| Formula | System | Method | Remark | Result |
|---|---|---|---|---|
| amorphous HfO2 with 6.7 OH/nm² | reaction O-H* + InMe3 → O-InMe2* + CH4 (InMe3 = trimethylindium) at a full inhibitor layer of (dimethylamino)trimethylsilane (bound by SiMe3(NMe2) + H* → SiC3H9* + C2H7N; 2.5 per nm²), 1.19 nm² surface unit cell | r2SCAN+rVV10 | one patch of a glass that a learned potential made | Bader partial charge on the reacting H atom in the transition-state structure 0.48 e; Bader partial charge on the reacting In atom in the transition-state structure 1.39 e; Bader partial charge on the reacting C atom in the transition-state structure -0.46 e |
| w-CoO(0001) with a bridging OH density of 5.7 × 10¹⁴ cm⁻² (Co native oxide model) | reaction [C4H9O3P]H* + MoCl5 → [C4H9O3P]MoCl4* + HCl at a full inhibitor layer of butylphosphonic acid (bound by BuPO3H2 → PC4H10O3* + H*; 2.8 per nm²), 1.40 nm² surface unit cell | r2SCAN+rVV10 | an unconfirmed saddle; its electronic state is in doubt | Bader partial charge on the reacting H atom in the transition-state structure 0.46 e; Bader partial charge on the reacting Mo atom in the transition-state structure 2.02 e; Bader partial charge on the reacting Cl atom in the transition-state structure -0.52 e |
| disordered RuO2 on Ru(0001) with an OH density of 3.8 nm⁻² (ruthenium native-oxide model) | reaction C4H12NOSi* + H* → C4H13NOSi at a full inhibitor layer of bis(dimethylamino)dimethylsilane (bound by SiMe2(NMe2)2 + H* → SiC4H12N* + C2H7N; 1.9 per nm²), 1.57 nm² surface unit cell | r2SCAN+rVV10 | one patch of a glass that a learned potential made | Bader partial charge on the reacting H atom in the transition-state structure 0.66 e |
| bare (0001) face of ruthenium | reaction [C7H7N]H* + Hf(NMe2)4 → [C7H7N]Hf(NMe2)3* + HNMe2 (Hf(NMe2)4 = tetrakis(dimethylamido)hafnium) at a full inhibitor layer of p-toluidine (bound by toluidine → C7H8N* + ½ H2; 1.9 per nm²), 1.57 nm² surface unit cell | r2SCAN+rVV10 | - | Bader partial charge on the reacting H atom in the transition-state structure 0.50 e; Bader partial charge on the reacting Hf atom in the transition-state structure 2.38 e |
| amorphous Si3N4 film surface with NH2 and NH site densities of 4.3 and 4.3 nm⁻², respectively | reaction N-H* + Hf(NMe2)4 → N-Hf(NMe2)3* + HNMe2 (Hf(NMe2)4 = tetrakis(dimethylamido)hafnium) at a full inhibitor layer of phenol (bound by phenol → C6H5O* + H*; 1.7 per nm²), less one molecule per cell,, 1.16 nm² surface unit cell | r2SCAN+rVV10 | one patch of a glass that a learned potential made; the slab has a lower form | Bader partial charge on the reacting H atom in the transition-state structure 0.48 e; Bader partial charge on the reacting Hf atom in the transition-state structure 2.47 e |
| amorphous MoO3 with 4.1 OH per nm² (a model of molybdenum's native oxide) | reaction O-H* + MoCl5 → O-MoCl4* + HCl at a full inhibitor layer of bis(dimethylamino)dimethylsilane (bound by SiMe2(NMe2)2 + H* → SiC4H12N* + C2H7N; 2.0 per nm²), less one molecule per cell,, 1.46 nm² cell | r2SCAN+rVV10 | one patch of a glass that a learned potential made; the reference layer relaxed to a lower form | Bader partial charge on the reacting H atom in the transition-state structure 0.40 e; Bader partial charge on the reacting Mo atom in the transition-state structure 2.21 e; Bader partial charge on the reacting Cl atom in the transition-state structure -0.41 e |